Simulation summary

amorphous Ga-Zn-O with Ga:Zn = 2:1, Ga atom (with a share of the trapped electrons; neighbours O at 1.89, 1.91 and 1.92 Å; nearest metal Ga at 2.55 Å; 1.58 Å from the defect) at an O vacancy holding one H (charge -1; as H on metal; the missing O was bonded to 3 Ga; nearest metals Ga at 1.6 Å, Ga at 1.7 Å, Ga at 2.2 Å, Zn at 3.3 Å and Ga at 3.5 Å) by r²SCAN (remark: a learned potential made the glass; metals trap two of the electrons) -> increase in s-electron count within the atomic sphere relative to the same atom without the defect 0.09
one Br atom on isolated single-layer graphene with a 6-atom vacancy of one ring by rev-vdW-DF2 on r2SCAN+rVV10 geometries (remark: barely checked against measurements; a lower site may be missing) -> binding energy at the most stable site (relative to the free atom, positive if bound) 4.77 eV, ΔE relative to ½ Br$_2$, deepest site -3.53 eV, relative stability vs an adatom on the pristine sheet at the deepest site (negative = more stable) -3.91 eV
antipolar o-HfO$_2$ (Pbca) with 6.25% of cation sites occupied by Al and 3.12% by Mo, stress-free, one quasi-random Hf29Al2MoO64 cell by r2SCAN+rVV10 -> mean Bader charge on Al atoms 2.60 e, mean Bader charge on Hf atoms 2.73 e, mean Bader charge on Mo atoms 2.85 e, mean Bader charge on O atoms -1.36 e
amorphous indium gallium zinc oxide with an atomic ratio of In:Ga:Zn = 4:1:1, O atom (bonded to 3 In; 3.49 Å from the defect) at interstitial H (charge +1; as a hydroxyl; nearest metals In at 2.6 Å, In at 2.7 Å, In at 2.7 Å, In at 3.0 Å and In at 3.1 Å) by r²SCAN (remark: not checked against measurements; a learned potential made the glass; without the cell's charged background, about 0.2 eV higher per unit of positive charge; with the core hole its sign may differ) -> O 1s BE shift (initial state only) vs. mean O BE of the defect-free film 0.10 eV, initial-state O 1s core-level binding energy shift relative to the same atom in the defect-free structure 0.01 eV
Mo(N(CH$_3$)$_2$)4(a) → Mo(N(CH$_3$)$_2$)3(a) + N(CH$_3$)$_2$(a) on Mo(321) at an H precoverage of 10.8 nm⁻², 1.67 nm² cell by optB88-vdW//rev-vdW-DF2 (remark: the same calculation in rev-vdW-DF2 missed its lab check on clean surfaces' barriers) -> reaction barrier measured from the adsorbed reactant 0.28 eV, apparent activation energy relative to the gas-phase reactant -2.52 eV
NH2 adsorbed on GaN(10-10), with one NH2 on each top Ga and one H on each top N, coverage 1.01 per nm², intact by RPBE-D3//r2SCAN+rVV10 (remark: not checked against measurements) -> E$_{ads}$ (negative for stable adsorption) -0.45 eV
NbC (columbium carbide) (Fm$\bar{3}$m), Si diffusion via vacancies, on Nb's site, paired with a vacancy of Nb by PBEsol on r2SCAN geometries (remark: not checked against measurements; the ideal crystal is unstable in this method) -> solute–vacancy binding enthalpy at 0 K (positive when the pair is bound) 0.01 eV
W self-diffusion along the Σ9 (221)[1-10] symmetric tilt grain boundary in bcc W by GGA-PBEsol (remark: the same calculation in r2SCAN missed its lab check) -> W vacancy formation energy 0.76 eV
wurtzite GaN with 8.33% Zn and 8.33% Hf on the cation sublattice, (0001) film at -2% biaxial strain, one quasi-random Ga40Zn4Hf4N48 cell, uniform polarization reversal through the layered hexagonal structure by r2SCAN+rVV10 -> V/N$_{cation}$ at the transition state 22.58 Å³, transition-state c/a ratio 1.660, calculated band-gap energy (at the transition state) 1.99 eV
pristine Au(111), ordered monolayer of the carboxylic acid C8H8O2 (R-COOH → RCOO* + ½ H2, R = benzyl), 4.58 molecules per nm², 2 per cell by rev-vdW-DF2 (remark: not checked against measurements; without the herringbone reconstruction) -> monolayer formation energy per molecule from the uncoated substrate and the vapor (negative values favorable) -0.11 eV, SAM formation energy per area vs the unfunctionalized surface and gas-phase precursor (favorable when negative) -0.5 eV/nm², work function of the bare surface 5.48 eV
layered hexagonal ZnO alloyed with Mn (4.17% of the cation sublattice), flat layers imposed, stress-free, one quasi-random Zn46Mn2O48 cell by r2SCAN+rVV10 (remark: not checked against measurements) -> a lattice parameter 3.419 Å, c-axis lattice parameter 4.447 Å
alpha-aluminium trifluoride (R$\bar{3}$c), Br$_{F}$ center, with the pure elements as reservoirs by r2SCAN with HSE06 band edges (remark: not checked against measurements) -> formation energy for E$_F$ in the middle of the band gap 5.83 eV, most stable charge state with the Fermi level at midgap 0.00 e
Cu2O (Pn-3m), Na on Cu's site next to Na on Cu's site, charge 0, atom: Na with 4 O at 2.20 to 2.38 Å and 3 Cu at 2.64 to 2.79 Å, part of the defect by PBEsol ΔSCF on r2SCAN geometries (remark: such values missed their lab check, which had only other elements) -> Na 1s core-level shift with respect to Na_Cu in the 0 charge state 0.10 eV
SiCl$_4$ adsorbed on the Si-terminated NbSi$_2$(10$\bar{1}$2) surface pre-covered by 6.5 Br nm⁻², 1.53 nm² cell by rev-vdW-DF2 (remark: the surface itself rearranges) -> maximum Cl-Si bond length within the adsorbate 2.04 Å
BCl$_2$⁻ + NC$_4$H$_8$ channel of dissociative attachment to BCl$_2$(NC$_4$H$_8$) in the gas phase, ligand: pyrrolidino by r2SCAN-D4//ωB97X-D3(BJ) (remark: not checked against measurements) -> 0 K thermochemical limit for the reaction 3.90 eV
ferroelectric lithium metaniobate, Cr$_{i}$ center by HSE (remark: a lower state may be missing; less sure for a partly filled d or f shell; the host's gap is unsure; the guest may have taken a host atom's site; this method missed its lab check) -> triple donor level (+2/+3) below E$_c$ 0.79 eV